## Ru6ZnGa5 in Cmmm
r2SCAN results
density of states at the Fermi level: 0.79 per eV per atom

## Rb2ScPuO6 in Fm-3m
r2SCAN shifted to the HSE06 gap results
long-wavelength index of refraction: 2.28
electronic dielectric constant: 5.20
index of refraction n for 589 nm light: 2.49
Abbe number: 5.5
direct absorption edge (α = 1 μm⁻¹): 2.84 eV
calculated offset of the absorption onset above the band gap: 0.03 eV

## HfTa3Ga2 in Fmm2
r2SCAN results
Ga–Ga nearest-neighbor distance: 2.57 Å
NN Ta–Ga separation: 2.71 Å
NN Hf–Ga separation: 2.74 Å

## Au4Ga2Mg3 in C2/m
r2SCAN results
per-atom electron population of the occupied Au(5d) states: 9.7
centre of gravity of the occupied Au 5d states with respect to the Fermi energy: -5.15 eV
per-atom electron population of the occupied Ga(4s) states: 1.5
centre of gravity of the occupied Ga 4s states with respect to the Fermi energy: -6.68 eV
per-atom electron population of the occupied Ga(4p) states: 2.9
centre of gravity of the occupied Ga 4p states with respect to the Fermi energy: -3.65 eV

## Nb2Ni3Ru3 in Pmmm
r2SCAN results
lightness (L*): 85
CIELAB a*: -1
CIELAB b*: 1
chroma in the CIE L*a*b* colour space: 1

## Cl6HgRb2Zn2 in P-1
r2SCAN+rVV10 results
⟨q_Bader⟩(Rb): 0.87 e
⟨q_Bader⟩(Hg): 0.01 e
⟨q_Bader⟩(Zn): 1.16 e
⟨q_Bader⟩(Cl): -0.68 e

## FeO7RuY2 in Imma
r2SCAN+U results
N_4d(E_F) of Y in states/(eV·Y atom): 0.001
N_3d(E_F) of Fe in states/(eV·Fe atom): 0.004
N_4d(E_F) of Ru in states/(eV·Ru atom): 0.045
N_2p(E_F) of O in states/(eV·O atom): 0.005

## SrAmVO4 in I4mm
r2SCAN+U results
lightness (L*): 36
CIELAB a*: -4
CIELAB b*: -13
chroma in the CIE L*a*b* colour space: 14

## B2CaLi4O6 in Pnnm
r2SCAN shifted to the HSE06 gap results
direct absorption edge (α = 1 μm⁻¹): 7.26 eV
calculated offset of the absorption onset above the band gap: 0.58 eV
direct absorption edge (α = 10 μm⁻¹): 8.05 eV
optical absorption coefficient for vertical transitions at a wavelength of 589 nm: 0.00 per μm
ideal solar cell efficiency for a 0.5 μm thick absorber with direct absorption only: 0.0 %

## FePtV2 in P4/mmm
r2SCAN results
interband ε_2 at 3 eV: 20
interband ε_2 at 5 eV: 9.6

## Ag3ZnAl4 in Immm
r2SCAN results
electric field gradient V_zz at Zn: 8.34 ×10²¹ V/m²
Zn quadrupolar asymmetry parameter η_Q: 0.65
magnitude of the Zn quadrupole coupling constant: 24.6 MHz
frequency of the uppermost Zn NQR line: 6.89 MHz
electric field gradient V_zz at Al: -1.03 ×10²¹ V/m²
Al quadrupolar asymmetry parameter η_Q: 0.31

## BaNiIn3 in I4mm
r2SCAN results
⟨q_Bader⟩(Ba): 1.21 e
⟨q_Bader⟩(Ni): -0.60 e
⟨q_Bader⟩(In): -0.20 e

## BiCTi2 in Pmmn
r2SCAN+rVV10 results
interband ε_2 at 0.5 eV: 29
interband ε_2 at 0.75 eV: 34
interband ε_2 at 1 eV: 29
interband ε_2 at 1.25 eV: 22
interband ε_2 at 1.5 eV: 20
interband ε_2 at 2 eV: 16

## La7Mg in Fm-3m
r2SCAN results
absorption cross section per particle volume (C_abs/V) for a small sphere immersed in water, 400 to 700 nm: 13 μm²/μm³
absorption cross section per particle volume (C_abs/V) for a small sphere immersed in water, 700 to 1350 nm: 2.8 μm²/μm³

## Br3Fr4I in Cmmm
r2SCAN shifted to the HSE06 gap with spin–orbit coupling results
direct absorption edge (α = 1 μm⁻¹): 4.54 eV
calculated offset of the absorption onset above the band gap: 0.18 eV
direct absorption edge (α = 10 μm⁻¹): 5.51 eV
optical absorption coefficient for vertical transitions at a wavelength of 589 nm: 0.00 per μm
ideal solar cell efficiency for a 0.5 μm thick absorber with direct absorption only: 0.0 %

## Ba2Cu2STe2 in C2/m
r2SCAN+rVV10 results
⟨q_Bader⟩(Ba): 1.39 e
⟨q_Bader⟩(Cu): 0.26 e
⟨q_Bader⟩(Te): -1.02 e
⟨q_Bader⟩(S): -1.26 e

## C18H16N2O2S2 in P-1
r2SCAN+rVV10 results
electron effective mass m*: 6.40 m_e

## NbS in Cm
r2SCAN results
plasma energy: 1.19 eV
rms band velocity at the Fermi level: 2.39 ×10⁵ m/s
resistivity–mean free path product (ρλ): 91.1 ×10⁻¹⁶ Ω m²
smallest principal plasma frequency: 0.94 eV
plasma frequency along the direction where it is highest: 1.46 eV
figure of merit ρλ along the optimal transport axis: 64.0 ×10⁻¹⁶ Ω m²

## CuIn4Mg in I4/mcm
r2SCAN results
ΔH_f: -0.05 eV per atom

## AlTa2Zn in Amm2
r2SCAN results
per-atom electron population of the occupied Ta(5d) states: 4.2
centre of gravity of the occupied Ta 5d states with respect to the Fermi energy: -2.08 eV
per-atom electron population of the occupied Zn(3d) states: 9.9
centre of gravity of the occupied Zn 3d states with respect to the Fermi energy: -7.56 eV
per-atom electron population of the occupied Al(3p) states: 2.6
centre of gravity of the occupied Al 3p states with respect to the Fermi energy: -3.40 eV

## Al2HfNi in P4/mmm
r2SCAN results
plasma energy: 5.11 eV
rms band velocity at the Fermi level: 6.28 ×10⁵ m/s
resistivity–mean free path product (ρλ): 12.2 ×10⁻¹⁶ Ω m²
smallest principal plasma frequency: 4.82 eV
plasma frequency along the direction where it is highest: 5.25 eV
figure of merit ρλ along the optimal transport axis: 11.1 ×10⁻¹⁶ Ω m²

## Er3Li4S8Tm in R-3m
r2SCAN results
⟨q_Bader⟩(Li): 0.91 e
⟨q_Bader⟩(Er): 1.96 e
⟨q_Bader⟩(Tm): 1.97 e
⟨q_Bader⟩(S): -1.44 e

## Ni4Zn3Sn in I4/mmm
r2SCAN results
electric field gradient V_zz at Ni: -1.09 ×10²¹ V/m²
Ni quadrupolar asymmetry parameter η_Q: 0.11
magnitude of the Ni quadrupole coupling constant: 4.27 MHz
frequency of the uppermost Ni NQR line: 2.14 MHz
electric field gradient V_zz at Sn: -4.05 ×10²¹ V/m²
Sn quadrupolar asymmetry parameter η_Q: 0.00

## CuF6Pt in P-1
HSE06 results
calculated minimum direct energy gap: 3.22 eV
calculated SOC-corrected band gap: 3.23 eV